TiN(111), with a full layer of O in the places of the next N, and H on one O in three, reaction O-H* + MoCl5 → O-MoCl4* + HCl at a full inhibitor layer of trimethoxy(propyl)silane (bound by Si(nPr)(OMe)3 + H* → SiC5H13O2* + CH4O; 1.8 per nm²), less one molecule per cell,, 1.62 nm² cell / r2SCAN+rVV10 / Bader partial charge on the reacting H atom in the transition-state structure: 0.41 e / Bader partial charge on the reacting Mo atom in the transition-state structure: 1.74 e / Bader partial charge on the reacting Cl atom in the transition-state structure: -0.37 e
gas-phase ion-pair dissociation e⁻ + TiCl3(NH3) → TiCl2(NH3)⁺ + Cl⁻ + e⁻ / ωB97M-V//ωB97X-D3(BJ) (remark: not checked against measurements) / thermodynamic threshold energy at 0 K: 7.71 eV
Ge-H oxidation of GeH(GeH3)F-H (Ge cluster model) by H2O2(aq), extra explicit H2O: 3, etchant: 1 mol/L, reaction type: multistep oxidation / ωB97M-V/SMD//B3LYP-D4 (remark: this method missed its lab check; in ωB97M-V/SMD it lies below a neighboring minimum, so is no barrier from that side) / free energy of TS1 with respect to the isolated reactants at 25 °C (Ge–O formation with 2 H transfers): 66.0 kJ/mol
SiO2 on Si0.75Ge0.25(110) strained to Si, Si atom (bonded to 4 O at 1.59 to 1.81 Å; 3.1 Å from the defect's centre; 5.0 Å into the amorphous SiO2 from the interface) at a Si dangling bond (backed by three O) (charge +1; 4.0 Å into the amorphous SiO2 from the interface) in a stack / HSE06 ΔSCF (remark: atoms' shifts narrowly missed their lab check; one small model of the interface; atoms move off their sites; the frozen core made Si's shifts 12% too large in test molecules) / E_B(Si 2p, with defect) − E_B(Si 2p, same atom without defect): 1.47 eV
gas-phase dissociative ionization e⁻ + ZnMe2(NHMe2) → ZnMe(NHMe2) + CH3⁺ + 2 e⁻ / PBE0-D3(BJ)//ωB97X-D3(BJ) (remark: not checked against measurements) / thermodynamic threshold energy at 0 K: 13.05 eV
amorphous Ga2O3, O atom (neighbours Ga at 1.78 Å (which has 3 O), Ga at 1.92 Å (5 O), Ga at 1.94 Å (5 O); 3.02 Å from the defect) at an O vacancy holding one H (charge 0; as H on metal; the missing O was bonded to 3 Ga; nearest metals Ga at 1.1 Å, Ga at 1.8 Å, Ga at 3.0 Å, Ga at 3.5 Å and Ga at 3.7 Å) / DFT (r2SCAN) (remark: not checked against measurements; a learned potential made the glass; this form is never the stable one in HSE06) / isotropic hyperfine interaction constant of the ¹⁷O nucleus: -46.1 MHz / smallest-magnitude principal value of the ¹⁷O hyperfine tensor: -31.6 MHz / ¹⁷O hyperfine principal value (intermediate in magnitude): -32.0 MHz / largest-magnitude ¹⁷O A-tensor principal component: -74.7 MHz
hydroxylated (-111) surface of monoclinic ZrO2 with 4.5 bridging OH groups per nm², surface Zr atom (bonded to 6 O, and to O of the adsorbate; 1.7 Å below the adsorbate-free surface's top heavy atom) beside intact adsorbed MeOH, adsorbed at an areal density of 0.75/nm² / r2SCAN ΔSCF on r2SCAN+rVV10 geometries (remark: its lab check passed, but had no case like this; its calibration, in a metal, may not carry over; a bond of the surface opens; less sure for a transition metal in a compound) / Zr 3d5/2 binding energy (referenced to the vacuum level of the adsorbate-free surface, calibrated to one measured line): 186.15 eV
gas-phase dissociative electron attachment e⁻ + TiCl(OMe)3 → Ti(OMe)3 + Cl⁻ / r2SCAN-D4//ωB97X-D3(BJ) (remark: not checked against measurements) / thermodynamic threshold energy at 0 K: 0.99 eV
gaseous W(C6H6)(CO)3, name: (benzene)tricarbonyltungsten / ωB97M-V//ωB97X-D3(BJ) (remark: not checked against measurements) / vertical IP: 7.19 eV / IP_ad: 7.03 eV / electron affinity (adiabatic): 0.28 eV / vertical detachment energy of the anion: 0.95 eV
diamond-cubic Ge (Fd-3m), Cr on Ge's site, charge -1, 3 unpaired electrons, no free-carrier scattering / HSE06 (partly with r2SCAN force constants) + T-matrix and Boltzmann transport (remark: the same calculation in r2SCAN missed its lab check on dopants that give free carriers; leaves out scattering by the defect's spin or reorientation; from a small supercell, whose images affect the defect strongly) / lattice thermal conductivity κ_L (300 K, 1e17 defects/cm³): 64.4 W m⁻¹ K⁻¹ / κ_lat(300 K) at a defect concentration of 1×10¹⁸ cm⁻³: 57.6 W m⁻¹ K⁻¹ / κ_L at 300 K with 1 × 10¹⁹ defects/cm³: 42.2 W m⁻¹ K⁻¹ / lattice thermal conductivity (LTC) with 1 × 10^20 defects/cm^3 at T = 300 K: 20.7 W m⁻¹ K⁻¹ / κ_lat(300 K) at a defect concentration of 1×10²¹ cm⁻³: 6.29 W m⁻¹ K⁻¹
pristine W(110), ordered monolayer of the phosphonic acid C12H27O3P (R-PO(OH)2 → RPO3* + H2, R = dodecyl), 4.04 molecules per square nanometre, with 2 in the computational cell / optB88-vdW on rev-vdW-DF2 geometries (remark: not checked against measurements; noisy by about 0.05 eV) / WF of the uncoated surface: 5.07 eV
Ba-substituted polar orthorhombic Hf0.5Zr0.5O2 with Ba on 3.12% of cation sites and 1.56% of the O sites vacant to compensate it, unstressed, disorder represented by a single Zr16Hf15BaO63 quasirandom cell / r2SCAN+rVV10 / density ρ: 8.102 g cm⁻³ / effective frequency of the polar phonons: 302 cm-1
shorted KNbO3-based FeCAP (P4mm phase, (001) orientation) with Al(001) electrodes, 16 cation planes thick, ending in NbO2 below and KO above, fcc Al strained to fit the film, abrupt single-domain model, polarized away from the top interface / RPBE on r2SCAN+rVV10 geometries (remark: the same calculation in HSE06 missed its lab check; an electrode reconstructed; sensitive to the k-mesh; carriers spilled into the film in r2SCAN+rVV10, so barriers and fields reflect a pinned band edge, not the interface) / electron barrier height for polarization directed away from the interface: -0.07 eV / electron barrier height for polarization directed toward the interface: -0.45 eV / E_F − E_V at the interface that the polarisation points away from: 1.71 eV / p-type SBH (polarization into the interface): 2.09 eV
the gas-phase dissociative ionization e⁻ + Mg(SiH3)2 → Mg(SiH3)⁺ + SiH3 + 2 e⁻ / B2GP-PLYP-D3(BJ)//ωB97X-D3(BJ) (remark: not checked against measurements) / thermodynamic threshold energy at 0 K: 8.86 eV
Σ33(441)[1-10] symmetric tilt GB in fcc Cu / RPBE (remark: the same calculation in r2SCAN missed its lab check; a lower structure may exist; may depend on the cell's size) / excess energy of the grain boundary per unit area: 0.691 J/m^2
amorphous InGaZnO4, O atom (bonded to 1 In, 1 Ga and 1 Zn; 2.77 Å from the defect) at interstitial H (charge -1; as H on metal; nearest metals In at 1.8 Å, Zn at 2.0 Å, Ga at 2.9 Å, Ga at 3.0 Å and Ga at 3.2 Å) / LAK on r2SCAN geometries (remark: such values missed their lab check; a learned potential made the glass; usually not the lowest form at this charge; includes a lasting rearrangement of the glass) / nuclear quadrupole coupling constant C_Q of ¹⁷O: 4.63 MHz
TaCl5 adsorbed on bare α-quartz SiO2(0001), closed by siloxane bridges, coverage 0.70 per nm², intact / rev-vdW-DF2//r2SCAN+rVV10 (remark: not checked against measurements) / adsorption energy (negative if bound): -0.35 eV
wurtzite GaN with Zn on 4.17% of the cation sites and Ti on 4.17% of the cation sites, stress-free, one quasi-random Ga44Zn2Ti2N48 cell, single domain / DFT (LDA) (remark: not checked against measurements) / elastic modulus C11: 353 GPa / elastic modulus C12: 140 GPa / elastic modulus C13: 106 GPa / elastic modulus C33: 388 GPa / elastic modulus C44: 91 GPa
cyclo-CCHCHCHCHCH_ads at the Ir(111) surface / optB88-vdW//rev-vdW-DF2 (remark: the same calculation in rev-vdW-DF2 missed its lab check) / formation energy w.r.t. CH4(g) + H2(g): 5.32 eV
AlN(0001), with NH2 on three in four of the top Al atoms and NH3 on the rest, C atom (in C4HF5; bonded to 2 F and C, and to N of the surface) of reacted hexafluorobutadiene (split into C4HF5 (with H from the slab, on N) and F (with no bond to the surface)), coverage 1.00 per nm² / PBEsol ΔSCF on r2SCAN+rVV10 geometries (remark: its lab check passed, but had no case like this; the slab has an unscreened polarization field; the slab's own field lowers the top's lines by roughly 0.55 eV against the substrate's; other products may be lower) / C 1s binding energy (referenced to the vacuum level of the adsorbate-free surface, calibrated to one measured line): 293.69 eV
isolated system of one neutral manganese atom and one neutral rhodium atom, lowest-energy state found, classical scattering from the repulsive branch, as a function of c.m. collision energy / scalar-relativistic ωB97M-V (remark: not checked against measurements) / momentum-transport cross section for collisions at 100 eV: 3.69 Å² / momentum-transport cross section for collisions at 300 eV: 2.38 Å² / momentum-transport cross section for collisions at 1000 eV: 1.36 Å² / momentum-transport cross section for collisions at 3000 eV: 0.727 Å²
Y monovacancy on the Y termination of CrB-type YSi(010), non-reconstructed surface, lowest-γ termination / DFT (PBEsol) (remark: not checked against measurements; this ideal face wouldn't be stable in equilibrium) / effective formation energy (stoichiometric bulk reference, 300 °C): 0.75 eV
a free-standing (0001) film of 8 cation layers cut from α (corundum, R-3c) Al2O3, indexed on a 4.8 × 4.8 × 13.0 Å cell, with 1 × (O added as a peroxide) on each face per 20 Å² cell / one-shot HSE06 on r2SCAN+rVV10 orbitals and geometries (remark: not checked against measurements) / surface energy σ (mean of both faces, relative to the crystal and free O2 at 0 K): 2.54 J/m^2 / energy relative to bulk corundum (α phase, R-3c) and isolated O2 at 0 K: 387.5 meV per cation / chemisorption energy per O from O2 as a peroxo species on the bare film (negative when favoured): 0.973 eV / ionisation energy minus that of the adsorbate-free film (taken from the bulk valence band edge, mean of both sides): 0.82 eV
amorphous oxide with a metal composition of In:Ga:Zn = 1:1:2, O atom (bonded to 2 In and 1 Ga at 1.86 to 2.09 Å), melt-quench model no. 3, without defects / HSE06 on r2SCAN geometries (remark: such values missed their lab check; a learned potential made the glass) / nuclear quadrupole coupling constant C_Q of ¹⁷O: 5.61 MHz